DFT results

Compound, Symmetry, Case, Functional, Remark, Surface energy σ [J/m^2]
Co4Pt3(100), I4/mmm, 6.6 Å thick layer, DFT (r2SCAN), -, 2.1
KSbF6(001), Fm-3m, 13.6 Å thick layer, DFT (r2SCAN), doubtful: it includes the strain energy of another functional's geometry, 0.1
TaO2(001), P21/c, 7.6 Å thick layer, r2SCAN+rVV10, -, 1.6
NiAu2(001), C2/m, 13.4 Å thick layer, MACE-MPA-0 (machine-learned potential), -, 1.0
Cs2CeCl6, Fm-3m, "(111) surface, 6.1 Å film", hybrid DFT (HSE06), -, 0.0
TaNb2Al(110), P4/mmm, 11.9 Å thick layer, DFT-PBEsol, -, 2.3
V5Ir(010), Cmmm, 6.2 Å thick layer, DFT (r2SCAN), -, 3.4
Sr2AlO4(001), I4/mmm, 12.4 Å thick layer, hybrid DFT (HSE06), doubtful: it includes the strain energy of another functional's geometry, 0.6